Co5Ir (space group P4/mmm) by PBEsol => atomic volume 11 Å3/atom
ZrAgSn (space group P-62m) by r²SCAN => formation enthalpy -0.2 eV/atom
ScBiO4 (space group Cmmm), (010) plane strained biaxially by +0.5% by MACE-MPA-0 (machine-learned potential) => atomic volume 14 Å3/atom
Mg2Y3 (space group P4/mmm) by PBEsol (remark: without LO-TO splitting) => highest-frequency Γ mode without LO–TO splitting 230 1/cm
Pb7Sn2 (space group P-31m) by MACE-MPA-0 (machine-learned potential) => VRH shear modulus G 9.57 GPa, polycrystalline Young's modulus (Hill) 26.70 GPa, elastic modulus C11 57.83 GPa, elastic modulus C12 35.80 GPa, elastic modulus C13 32.95 GPa, elastic modulus C33 61.38 GPa
ThRhSb (space group F-43m) by TASK => directional harmonic mean hole mass ⟨1/m_h*⟩⁻¹ 0.217 m₀
CdI3 (space group C2), +2.4% biaxial strain in the (100) plane, other dimensions held by DD-r2SCANH => calculated energy gap 3.6 eV
FeSeO (space group P21/c), at 20 GPa by HSE06 => cell length a 5.159 Å, b lattice parameter 5.057 Å, lattice parameter c 5.174 Å, theoretical density 7.652 g/cm^3, ⟨d_NN⟩ 1.876 Å, minimum distance from O to its nearest neighbors 1.824 Å
Sr2Ca2Ga3GeN4 (space group Pm), using the Sr2Ca2Si3GeN4 cell parameters by HISS => calculated energy gap 0.0 eV
AgCu8 (space group C2/m) by EAM (force field) => VRH shear modulus G 22.22 GPa, polycrystalline Young's modulus (Hill) 62.59 GPa, total-energy difference E − E_I4/mmm 9.69 meV/atom, ν_VRH 0.408, longitudinal acoustic velocity (polycrystalline average) 3.979 km/s, speed of sound (shear waves, polycrystal) 1.567 km/s
2H-NbSe2 (space group P63/mmc), +2% uniaxial strain along [11-20] by r2SCAN+D3(BJ) => strain averaged over the two transverse directions -0.514 %
Au3PS4 (space group P-43m) by WC+SOC => mean density of states in a window of roughly ±0.2 eV centred on E_F 0.175 states/eV per atom
CaNi3SiGe3O12 (space group R-3) by MS1 (remark: doubtful: it includes the strain energy of another functional's geometry) => formation enthalpy -1.7 eV/atom
ScRhCoSi2 (space group C2) by SevenNet-0 (machine-learned potential) => formation enthalpy -0.9 eV/atom
MgCdZn4Se6 (space group P3m1), -1.5% uniaxial strain along [1-100] by r²SCAN => calculated energy gap 1.4 eV
Bi2InSe4Cl (space group C2/m) by PBEsol => bulk modulus 42 GPa